First-principles data

Sc2CF in No. 141, face: (1 0 0)
functional: r²SCAN
surface energy of the lowest termination of (100): 1.05 J/m²
work function of the lowest termination of (100): 2.55 eV

Er8MnAl7O24 in P-1
functional: r²SCAN0
remark: 4f levels left out
theoretical band gap: 4.36 eV

Ca7Zn8Os(CO3)16 in No. 148
functional: HSE06
theoretical band gap with spin-orbit coupling: 2.63 eV

Y2C2Te in Cmcm
functional: r²SCAN+rVV10
bulk modulus: 84 GPa

La3InO6 in No. 36, (110) surface
functional: r²SCAN
surface energy: 0.80 J/m2

CaNdNiTaO6 in No. 4
functional: r²SCAN+U
shear modulus: 77 GPa
Young's modulus: 200 GPa

Y11ThTa3TcO28 in No. 3
functional: r²SCAN
shear modulus: 88 GPa
Young's modulus: 222 GPa

SrMgSi4O10 in No. 130
functional: HSE06
theoretical least direct gap: 6.29 eV
theoretical band gap with spin-orbit coupling: 6.29 eV

ZnAl2SiN4 in No. 7
functional: HSE06
density-of-states mass of the electrons in HSE06: 0.34 mₑ
complexity factor of the electrons in HSE06: 1
electron mass in HSE06, in the lightest direction: 0.34 mₑ
electron mass in HSE06, in the heaviest direction: 0.35 mₑ
least vertical distance from the electrons' band to the next, near its edge, in HSE06: 1.52 eV
assured complexity factor of the electrons in HSE06: 1

Ta9Sn2C6 in No. 162
functional: r²SCAN
volume: 14.6 Å³/atom

CsBiO(SO4) in No. 2
functional: HSE06
theoretical least direct gap: 5.33 eV
theoretical band gap with spin-orbit coupling: 4.65 eV

LiAu14Zn10In3 in P1
functional: r²SCAN
density: 13.32 g/cm³
energy above competing phases: 37 meV/atom
cohesive energy: 2.78 eV/atom
states at Fermi level: 0.19 per eV per atom